1. HfZr2Ti2O10 [R3m], at p = 10 GPa: HSE06 calculated min. direct gap 3.420 eV
2. SrRuTeO6 [P312]: r²SCAN bulk modulus 104 GPa
3. Mg6PbO8 [Fm-3m]: PBEsol calculated bandgap 2.29 eV
4. AgPtIn3 [P2/m]: mBEEF density of states N(E) averaged over approximately EF ± 0.2 eV 0.245 states/eV per atom
5. C6FI2N3O6 [C2]: HISS+SOC calculated bandgap 2.95 eV
6. Y2RuZnC [P4/mmm], (100) in-plane biaxial strain of +2%, no out-of-plane cell relaxation: optPBE-vdW density of states N(E) averaged over approximately EF ± 0.2 eV 0.345 states/eV per atom, strain energy per atom 14.82 meV per atom, average in-plane stress (tensile positive) 5.912 GPa
7. Ca5Au4Mg [P4/mmm], uniaxial [001] strain of +1.2%: HSE06 calculated bandgap 0.00 eV
8. C6H12S2 [P-1]: rVV10 (remark: doubtful) hole effective mass mh* harmonically averaged over directions 4.763 m_e
9. MgAuP [P6_3/mmc]: PBEsol atomic volume 18.0 Å³ per atom
10. GeSi4C2 [R3m], +1.5% isotropic strain within the (0001) plane: r²SCAN atomic volume 14.7 Å³ per atom
11. alpha-nickel molybdate, +1.6% isotropic strain within the (100) plane: PBEsol+DMFT calculated bandgap 3.07 eV [measured: unstrained NiMoO4 (C2/m): optical gap 2.81 eV (powder, UV-Vis diffuse reflectance)]
12. Zr2WTi2C5 [R-3m], R-3m ordering, 0% unlike pairs: EV93 density of states N(E) averaged over approximately EF ± 0.4 eV 0.241 states/eV per atom
13. SiS2 [C2/m]: r2SCAN+D3(BJ) formation energy -0.59 eV/atom [measured: SiS2 (Ibam): formation enthalpy -250.6 kJ/mol (298 K)]
14. La6Co2Pt [P-31m], on the lattice of La6Co2Ni: SOGGA density of states N(E) averaged over approximately EF ± 0.2 eV 1.070 states/eV per atom
15. Ta2GaC MAX phase, +1% isotropic strain within the (0001) plane: r²SCAN out-of-plane strain normal to (0001) -1.033 %
16. Sc3Ti5P8 [R-3m]: SOGGA atomic volume 15.9 Å³ per atom